First-principles data

ScAl7N8 [Cm], Ge on Al's site, an ordered alloy, on the 2a site with 4 N neighbours at a mean 1.91 Å
functional: DD-RSH-CAM
closest germanium–nitrogen distance, charge state +1: 1.85 Å
off-center distance of the Ge dopant, charge state +1: 0.00 Å
closest germanium–nitrogen distance, charge state -1: 1.95 Å
off-center distance of the Ge dopant, charge state -1: 0.24 Å
closest germanium–nitrogen distance, charge state -3: 2.12 Å
off-center distance of the Ge dopant, charge state -3: 0.47 Å